Calculated properties

HSE06 (relaxed in HSE06) predicts that an interstitially incorporated O2 molecule in amorphous indium-zinc oxide (In:Zn molar ratio of 1:3) (E_F at CBM, vs. O2(g), site bordering a void, molecular O2 with S = 1 for q = 0, one O without metal bonds, the other with O–Zn bond length 2.47 Å) (remark: a learned potential made the glass; not checked against measurements, and a related check on crystals missed; without dispersion; one site in one model; includes a lasting rearrangement of the glass) has an energy of formation for charge state -2 of 0.50 eV.

HSE06 (relaxed in HSE06) gives substitutional F on the O site in amorphous In-Zn-O (In:Zn = 1:5) (fourfold oxygen site, Zn–O bonds of 1.96, 1.99, 2.01 and 2.09 Å before substitution, ε_F at the CBM, ½F2 and ½O2 as references) (remark: a learned potential made the glass; not checked against measurements; one site in one model; includes a lasting rearrangement of the glass) an energy of formation for charge state -1 of 0.90 eV.

HISS predicts that extra H atom at an interstitial site near the amorphous HfO2/amorphous InGa3Zn2O8 interface (3.3 Å into the amorphous InGa3Zn2O8 from interface 2, bonded to 1 O at charge +1, bonded to 1 O at charge -1, Fermi level at the VBM of amorphous InGa3Zn2O8, against H2 molecules) (remark: one site in one model; includes a wider rearrangement of the stack; not converged with the cell's size; its depth differs with its charge; not checked against measurements) has a formation energy for a defect charge of +1 of -4.19 eV.

r2SCAN+rVV10//rev-vdW-DF2 predicts that SiCl3 adsorbed on the Rh (211) facet (remark: the same calculation in rev-vdW-DF2 missed its lab check; some starts fell apart, so it may be short-lived; the slab's lower magnetic state isn't used) has a formation energy (gas-phase references: HCl, SiH4, H2) of -5.05 eV.

rev-vdW-DF2 gives CHC/NiSi(010) (Ni/Si-terminated, axis convention b < a < c) (remark: this method missed its lab check) a formation energy referenced to gas-phase CH4 and H2 of 2.82 eV.

r2SCAN+rVV10//rev-vdW-DF2 gives cyclo[C(CC)CCHCCHCH] adsorbed on Ru(10-11) (remark: the same calculation in rev-vdW-DF2 missed its lab check) a formation energy referenced to gas-phase CH4 and H2 of 9.02 eV.

optB88-vdW//rev-vdW-DF2 gives Ta(CH3)3Cl* on Al-terminated Al3Ta(110) (remark: the same calculation in rev-vdW-DF2 missed its lab check) a formation energy (reference phases: Ta(s), CH4(g), HCl(g), H2(g)) of 0.00 eV.

optB88-vdW//rev-vdW-DF2 gives SiHI2 adsorbed on Ni-terminated δ-Ni2Si(100) (axes b < a < c) (remark: the same calculation in rev-vdW-DF2 missed its lab check; some starts fell apart, so it may be short-lived) a formation energy (gas-phase references: HI, SiH4, H2) of -3.83 eV.

r2SCAN meta-GGA gives a-Al2O3/a-In3GaZn2O8 interface with a nearby oxygen vacancy (with the Fermi level at the a-In3GaZn2O8 VBM and O2 molecules as reference state, 1.1 Å into a-In3GaZn2O8 from interface 1, bonds to 1 gallium, 1 indium and 1 zinc) (remark: one site in one model; includes a wider rearrangement of the stack; not converged with the cell's size; not checked against measurements) a formation energy for a defect charge of 0 of 3.74 eV.

optB88-vdW//rev-vdW-DF2 gives B adatom on Mo(110) precovered with 8.0 O atoms per nm² (slab cell with a surface area of 1.12 nm²) (remark: the same calculation in rev-vdW-DF2 missed its lab check on clean surfaces) a formation energy referenced to gas-phase BH3 and H2 of -0.45 eV and a shift in adsorption energy vs. the clean surface (positive if weaker) of 0.39 eV.

HSE06 (relaxed in HSE06) predicts that interstitial F in amorphous In-Ga-Zn oxide (In:Ga:Zn = 3:1:2) (at a site where it rests at charge -1 as a fluoride ion, with F bonded to Ga at 2.22 Å, In at 2.28 Å, In at 2.44 Å, Fermi level at the conduction band minimum, against ½F2) (remark: a learned potential made the glass; not checked against measurements; one site in one model; includes a lasting rearrangement of the glass) has an energy of formation for charge state -1 of -3.26 eV.

HSE06 hybrid DFT gives interstitial hydrogen near the interface of SiO2 with Si0.75Ge0.25(001) pseudomorphically strained to Si (1.0 Å into the Si0.75Ge0.25 from interface 2, bonded to 1 O at charge +1, bonded to 1 Si at charge -1, Fermi level at the VBM of Si0.75Ge0.25, against H2 molecules) (remark: one site in one model; probably a metastable form; not checked against measurements) a formation energy for a defect charge of 0 of 1.55 eV.